DFT results

compound, symmetry, system, functional, mean outward shift of the defect site's first shell of neighbours [Å], largest shift of a host atom [Å]
Ca₂GeIr₂Si, P4mm, "neutral Ir-on-Ge antisite defect (Ir_Ge), 24 atoms/cell", DFT-r2SCAN, 0.000, 0.132